| Crystal | Space group | System | Functional | Remark | Isotropic component of the aluminum-27 hyperfine interaction [MHz] | ²⁷Al anisotropic hyperfine constant b (A∥ = a + 2b) [MHz] |
|---|---|---|---|---|---|---|
| alpha-Al₂O₃ | R-3c, #167 | missing Al atom complexed with a Si-for-Al substitution, charge +1, spin 3/2, about C3 symmetry, nucleus: Al with 6 O at 1.80 to 2.07 Å, 1.94 Å from the atom with the most spin, mean of 3 alike | PBEsol on HSE06 geometries | the ground state is unsure; the isotropic part lacks core polarization | -5.26 | 0.34 |